rhombohedral lanthanum aluminate [R-3c] was studied in the RPA on two polymorphs, where its RPA correction to ΔE relative to the starting polymorph equals 0.0 meV atom⁻¹ and its RPA energy relative to the starting structure equals 0.0 meV atom⁻¹.